First-principles data

r²SCAN gives Rb2PtC2O6 (C2/m) a formation energy relative to the convex hull of 21 meV per atom, a cohesion energy of 5.09 eV/atom, a mass density of 4.67 g/cm3 and a formation enthalpy with spin-orbit coupling of -1.505 eV/atom.
r²SCAN+rVV10 gives LiLaTe (P-6m2) a shortest Li–Te distance of 2.60 Å and a shortest Li–La distance of 3.39 Å.
r²SCAN predicts that Zn2Ir (P4/mmm) has a shear modulus of elasticity of 60.4 GPa, a Young's modulus E of 159 GPa, a lateral contraction ratio ν of 0.31, a mass density of 10.7 g/cm3, a bulk modulus of 138 GPa and a universal anisotropy of 3.1.
r²SCAN+U+rVV10 predicts that Cr2Mn4MgO12 (C2) has an average volume per atom of 10.7 Å^3/atom.
r²SCAN predicts that AlRh2Sr2 (Immm) has an ε2^inter(3 eV) of 10 and an ε2^inter(5 eV) of 4.1.
r²SCAN+rVV10 gives HgTlCl3 (Pnma) a mean Bader atomic volume of thallium of 29.3 Å^3, a mean Bader atomic volume of mercury of 20.4 Å^3 and a mean Bader atomic volume of chlorine of 28.1 Å^3.
r²SCAN+rVV10 shifted to the HSE06 gap predicts that Y2MnTe4 (Fd-3m) has a linear absorption coefficient (direct transitions, 589 nm) of 0.48 per μm and a η_max of an ideal 0.5 μm thick solar cell (direct transitions only) of 12.2 %.
r²SCAN+rVV10 gives PdSr6N (C2/m) a mean Bader atomic volume of strontium of 38.0 Å^3, a mean Bader atomic volume of palladium of 53.6 Å^3 and a mean Bader atomic volume of nitrogen of 23.6 Å^3.